Simulation summary

A (103) slab of SrCu2Si2 in No. 139 was studied in r²SCAN, where its work function equals 3.5 eV.
The (11-20) surface of CoPtO2 in R-3m (no spin) was studied in r²SCAN, where its work function equals 4.6 eV.
A (201) slab of Ni3Si4 in No. 62 (spin polarisation off) was studied in r²SCAN, where its work function equals 4.8 eV.
Within r²SCAN, a (310) slab of Zr4NbC4 in No. 87 is found to have a work function of 3.5 eV.
Within r²SCAN, the (10-12) surface of Sc2CSb in P63/mmc is found to have a work function of 3.1 eV.
A (001) slab of HfSeI in No. 59 was studied in r²SCAN, where its work function equals 4.4 eV.
A (112) slab of MnNi5P in No. 123 was studied in r²SCAN, where its work function equals 4.8 eV.
A (101) slab of MgHf4N5 in No. 12 was studied in r²SCAN, where its work function equals 1.9 eV.
Within r2SCAN+rVV10, a (02-21) slab of L11 PdAg is found to have a work function of 4.8 eV.
A (101) slab of Nb2N3 in No. 62 was studied in r²SCAN, where its work function equals 5.1 eV.
Within r²SCAN, a (211) slab of FeGa2O4 in No. 74 is found to have a work function of 4.6 eV.
A (010) slab of Bi3AuSe2 in No. 65 was studied in r2SCAN+rVV10, where its work function equals 4.5 eV.